Computed values

crystal; symmetry; system; functional; remark; surface energy [J/m2]
orthorhombic GeS(100); -; -; r2SCAN+rVV10; -; 0.25
hexagonal Er3GeN2(21-30); #194; -; r2SCAN meta-GGA; -; 1.48
gamma-Na2MoO4(111); -; -; r2SCAN meta-GGA; -; 0.25
triclinic Li15CuTa16O48(11-1); #2; -; r2SCAN meta-GGA; -; 0.98
cubic Ti3Zn3N(110); #227; -; r2SCAN meta-GGA; -; 2.04
CdSb-type ZnSb(010); -; -; r2SCAN+rVV10; -; 0.58
monoclinic Mg8Al(20-1); #12; -; r2SCAN+rVV10; -; 0.80
MoSi2-type HfPd2(110); -; -; r2SCAN meta-GGA; -; 1.61
NiAs-type CoSb; P63/mmc; (11-23) surface; r2SCAN+rVV10; -; 1.43
rhombohedral Fe2SiO4(10-11); #160; -; r2SCAN meta-GGA; may be polar; 1.52
BaDy2O4; Pnma; (001) surface; r2SCAN meta-GGA; -; 0.94
Ba5Sb2O2; Ima2; (110) surface; r2SCAN meta-GGA; -; 0.50
ScNiSi; Pnma; (101) surface, no spin; r2SCAN meta-GGA; -; 1.51
monoclinic Tl3BSe3(10-2); #11; -; r2SCAN meta-GGA; -; 0.15
tetragonal HgSb2(411); #98; -; r2SCAN+rVV10; -; 0.39
orthorhombic HfTiRe(011); #74; -; r2SCAN meta-GGA; -; 2.65
monoclinic Sc4V23PdGe24(11-1); #5; -; r2SCAN meta-GGA; -; 1.74
monoclinic TiSi2O6(20-1); #15; -; r2SCAN+rVV10; -; 1.51
Ca2Mg12Pt7; P-6; (0001) surface; r2SCAN meta-GGA; -; 1.03
tetragonal CaNiAs(101); #109; no spin; r2SCAN meta-GGA; -; 1.15
orthorhombic TiV2Mo(013); #71; -; r2SCAN+rVV10; -; 2.66
rhombohedral Ta3Mo2(01-15); #166; -; r2SCAN meta-GGA; -; 2.85
orthorhombic Ta5B6(131); #65; -; r2SCAN meta-GGA; -; 2.95
ZnIn2SnAs4; I-42m; (211) surface; r2SCAN+rVV10; -; 0.81